formula  space group  theory  remark  result
Hf3RhFe2Al3  P-62m  optB86b-vdW  doubtful: it includes the strain energy of another functional's geometry  formation energy per atom -0.57 eV/atom
C2H2N2O  Pnma  rVV10  -  hole eff. mass (directional harmonic avg.) 3.823 m_e